We ran r2SCAN on a Zn atom (bonded to 4 O; 2.98 Å from the defect) at an O vacancy (charge 0; the missing O was bonded to 1 In, 1 Ga and 1 Zn; nearest metals Ga at 1.4 Å, Zn at 1.8 Å, In at 2.2 Å, Zn at 3.0 Å and In at 3.5 Å) in amorphous InGaZnO4 with a low mass density of 5.24 g cm⁻³ (remark: such values missed their lab check; a learned potential made the glass) and found that its QCC C_Q for Zn-67 is 25.3 MHz and its quadrupole asymmetry parameter η is 0.70.